Ge2InSbTe5 (P3m1), -1.6% uniaxial strain along [1-100] by r2SCAN -> DOS near E_F (about ±0.2 eV) 0.272 states/eV per atom
Ta3VO8 (#10), +1% biaxial strain in the (001) plane by CHGNet 0.3.0 (machine-learned potential) -> atomic volume 12 A^3/atom